First-principles data

YInO3 (space group Pnma), (100) surface, ending in 2 O over YO, from the bulk band edges by hybrid DFT (HSE06) => electron affinity 2.54 eV
neodymium copper tin sulfide Nd₃CuSnS₇ (space group #173), (10-10) surface plane, terminated by half a plane of Cu, with S beneath, from the bulk band edges by hybrid DFT (HSE06) (remark: 4f levels left out) => electron affinity 3.45 eV
Bi₃TeO₉B(11-20) (space group #173), Bi-terminated, with Bi and 2 O beneath, from the bulk band edges by DFT (r2SCAN) => electron affinity 2.98 eV
low-temperature Ru₂Ge₃(100), Ge-terminated, with Ge and Ru beneath, from the bulk band edges by hybrid DFT (HSE06) => electron affinity 3.85 eV
Zr6O11 (space group Pmm2), (100) surface, ending in ZrO2 (out of Zr3O6) over Zr3O5, from the bulk band edges by DFT (r2SCAN) => electron affinity 2.55 eV
indium selenide In₂Se₅ (space group #9), (010) surface plane, Se-terminated, with Se and Se beneath, from the bulk band edges by r2SCAN+rVV10 => electron affinity 4.01 eV
yttrium molybdenum oxide YMoO₄ (space group #15), (11-1) surface plane, terminated by half a plane of O, with Mo beneath, from the bulk band edges by hybrid DFT (HSE06) => electron affinity 5.43 eV
thorium diselenide(011) (space group #62), Se-terminated, with Se and Th beneath, from the bulk band edges by r2SCAN+rVV10 => electron affinity 4.61 eV